DFT results

[transition-state theory on HSE06-D3(BJ)//r2SCAN+rVV10 with a ωB97M-V cluster correction] Ge(100)-(2×1), with one F on each dimer atom, etch step (*Ge)GeF3 + HCl(g) → *GeH + GeClF3(g) (HCl breaking the last Ge-Ge back bond; once the site has reacted with 2 F2), 1.28 nm² cell (remark: r2SCAN+rVV10 missed its lab check on barriers; other bonds change too): common logarithm of the rate in s⁻¹ per empty site for crossing the barrier from the gas at 1 Torr and 25 °C = -24.2, common logarithm of the rate in s⁻¹ per empty site for crossing the barrier from the gas at 1 Torr and 250 °C = -12.8, common logarithm of the rate in s⁻¹ per empty site for crossing the barrier from the gas at 1 Torr and 600 °C = -6.6, log₁₀ of the surface reaction rate constant k (s⁻¹) from the adsorbed state at 25 °C = -19.3, log₁₀ of the surface reaction rate constant k (s⁻¹) from the adsorbed state at 250 °C = -5.8, log₁₀ of the surface reaction rate constant k (s⁻¹) from the adsorbed state at 600 °C = 1.4
[transition-state theory on r2SCAN+rVV10] noncrystalline SiO2 surface with 4.1 OH per 100 Å², etch step (*O)2SiF2 + Cl2(g) → (*O)SiClF2 + *OCl (Cl2 breaking the Si-O back bond; once the site has reacted with 1 HF), fourfold-coordinated Si, initially 1.57/1.58 Å from its F neighbors and 1.60/1.61 Å from its O neighbors, 1.60 Å bond dissociates, 1.45 nm² simulation cell (remark: this method missed its lab check on barriers; a higher saddle may lie on the way; a lower path may exist; a spin crossing wasn't calculated; one patch of a glass that a learned potential made; one site of one small amorphous model; the surface is metastable, as it has a lower form): common logarithm of the rate in s⁻¹ per empty site for crossing the barrier from the gas at 1 Torr and 25 °C = -43.4, common logarithm of the rate in s⁻¹ per empty site for crossing the barrier from the gas at 1 Torr and 250 °C = -23.8, common logarithm of the rate in s⁻¹ per empty site for crossing the barrier from the gas at 1 Torr and 600 °C = -13.2, log₁₀ of the surface reaction rate constant k (s⁻¹) from the adsorbed state at 25 °C = -40.6, log₁₀ of the surface reaction rate constant k (s⁻¹) from the adsorbed state at 250 °C = -18.0, log₁₀ of the surface reaction rate constant k (s⁻¹) from the adsorbed state at 600 °C = -5.9
[transition-state theory on r2SCAN+rVV10] β-Si3N4(10-10) with 4.5 NH2 and 4.5 NH per nm², etch step (*N)2SiF2 + H2O(g) → (*N)SiF2(OH) + *NH (H2O breaking the Si-N back bond; once the site has reacted with 1 HF), 1.32 nm² cell (remark: this method missed its lab check on barriers; a lower path may exist): common logarithm of the rate in s⁻¹ per empty site for crossing the barrier from the gas at 1 Torr and 250 °C = -9.8, common logarithm of the rate in s⁻¹ per empty site for crossing the barrier from the gas at 1 Torr and 600 °C = -5.1, log₁₀ of the surface reaction rate constant k (s⁻¹) from the adsorbed state at 25 °C = -19.4, log₁₀ of the surface reaction rate constant k (s⁻¹) from the adsorbed state at 250 °C = -6.1, log₁₀ of the surface reaction rate constant k (s⁻¹) from the adsorbed state at 600 °C = 1.0
[transition-state theory on rev-vdW-DF2//r2SCAN+rVV10] Si(100)-2×1 fully terminated by H–Si–Si–H dimers, reaction Si-H* + TaF5 → Si-TaF4* + HF (ligand exchange on a hydrogen-ended surface), simulation cell of area 1.18 nm² (remark: not checked against measurements): log_10 r for barrier crossing from the gas phase (r in s⁻¹ per unoccupied site, p = 1 Torr, T = 100 °C) = -13.7, log_10 r for barrier crossing from the gas phase (r in s⁻¹ per unoccupied site, p = 1 Torr, T = 200 °C) = -10.5, log_10 r for barrier crossing from the gas phase (r in s⁻¹ per unoccupied site, p = 1 Torr, T = 300 °C) = -8.4, log_10 r for barrier crossing from the gas phase (r in s⁻¹ per unoccupied site, p = 1 Torr, T = 400 °C) = -6.9, log10 k for the surface reaction of the adsorbed reactant (k in s⁻¹, 100 °C) = -8.1, log10 k for the surface reaction of the adsorbed reactant (k in s⁻¹, 200 °C) = -3.7
[transition-state theory on rev-vdW-DF2//r2SCAN+rVV10] bare InP(110), etch step *In + *PH2 + HBr(g) → *In-Br + PH3(g) (HBr turning PH2 into PH3; once the site has reacted with 2 HBr), 1.47 nm² cell (remark: not checked against measurements; a lower path may exist; the reference surface relaxed to a lower form): log10 of the pseudo-first-order rate constant in s⁻¹ per free site, from the gas at 1 Torr and 250 °C = 4.1, log10 of the pseudo-first-order rate constant in s⁻¹ per free site, from the gas at 1 Torr and 600 °C = 3.8, log10 k (k in s⁻¹) at 25 °C, starting from the adsorbed state = 10.4, log10 k (k in s⁻¹) at 250 °C, starting from the adsorbed state = 11.3, log10 k (k in s⁻¹) at 600 °C, starting from the adsorbed state = 11.9
[transition-state theory on HSE06-D3(BJ)//r2SCAN+rVV10 with a ωB97M-V cluster correction] otherwise H-terminated Ge(001)-(2×1), reaction Ge2H6(g) → Ge2H5* + H* (dissociative adsorption; Ge2H5 goes to the Ge atom and H to the Sn atom) at the two atoms of one dimer (bare Ge and bare Sn), surface supercell of 2.56 nm² (remark: r2SCAN+rVV10 missed its lab check on barriers): lg(r/s⁻¹) per free surface site, gas → TS, 1 Torr, 300 °C = -3.7, lg(r/s⁻¹) per free surface site, gas → TS, 1 Torr, 400 °C = -2.8, lg(r/s⁻¹) per free surface site, gas → TS, 1 Torr, 500 °C = -2.2, log10 k (s⁻¹) for barrier crossing from the adsorbed state, 300 °C = 2.0, log10 k (s⁻¹) for barrier crossing from the adsorbed state, 400 °C = 3.6, log10 k (s⁻¹) for barrier crossing from the adsorbed state, 500 °C = 4.8
[transition-state theory on RPBE//r2SCAN+rVV10] fluorine-passivated α-Al2O3(0001) with 15.3 fluorine atoms per nm², ligand transfer F* + SiCl4 → Cl* + SiFCl3, which hands Cl to a top Al atom (originally bonded to 3 O and 3 F; already with 2 Cl in place of as many F), cell area 1.37 nm² (remark: r2SCAN+rVV10 missed its lab check on barriers; a higher saddle may lie on the way; a lower path may exist; a surface atom is also pulled from its site): log10 of the pseudo-first-order rate constant in s⁻¹ per free site, from the gas at 1 Torr and 150 °C = -24.3, log10 of the pseudo-first-order rate constant in s⁻¹ per free site, from the gas at 1 Torr and 250 °C = -19.1, log10 of the pseudo-first-order rate constant in s⁻¹ per free site, from the gas at 1 Torr and 350 °C = -15.5
[transition-state theory on HSE06-D3(BJ)//r2SCAN+rVV10 with a ωB97M-V cluster correction] H-terminated 4H-SiC(0001) (one H per surface Si atom), etch step (*C)3Si• + SF6(g) → (*C)3SiF + SF5(g) (the dangling bond taking F from SF6), in-plane cell area of 0.98 nm² (remark: r2SCAN+rVV10 missed its lab check on barriers; on the hexagonally stacked one of this polytype's two terraces; semilocal DFT tends to lower or remove radicals' barriers): common logarithm of the rate in s⁻¹ per empty site for crossing the barrier from the gas at 1 Torr and 25 °C = -2.2, common logarithm of the rate in s⁻¹ per empty site for crossing the barrier from the gas at 1 Torr and 250 °C = 0.3, common logarithm of the rate in s⁻¹ per empty site for crossing the barrier from the gas at 1 Torr and 600 °C = 1.9, log₁₀ of the surface reaction rate constant k (s⁻¹) from the adsorbed state at 25 °C = 6.4, log₁₀ of the surface reaction rate constant k (s⁻¹) from the adsorbed state at 250 °C = 9.4
[transition-state theory on rev-vdW-DF2//r2SCAN+rVV10] clean zincblende ZnS(110), etch step SF4(g) → F (on 1 Zn) + SF3 (on 1 S and 1 Zn) (SF4 breaking its S-F bond), cell area 1.22 nm² (remark: not checked against measurements): log10 of the pseudo-first-order rate constant in s⁻¹ per free site, from the gas at 1 Torr and 25 °C = -9.6, log10 of the pseudo-first-order rate constant in s⁻¹ per free site, from the gas at 1 Torr and 250 °C = -5.0, log10 of the pseudo-first-order rate constant in s⁻¹ per free site, from the gas at 1 Torr and 600 °C = -2.3, log10 k (k in s⁻¹) at 25 °C, starting from the adsorbed state = -7.0, log10 k (k in s⁻¹) at 250 °C, starting from the adsorbed state = 1.3, log10 k (k in s⁻¹) at 600 °C, starting from the adsorbed state = 5.7